formula & symmetry & functional & ε$_{2}$^inter(3 eV) & ε$_{2}$^inter(5 eV) \\
\hline
Mn$_{3}$GeN & No. 221 & r2SCAN & 12 & 7.5 \\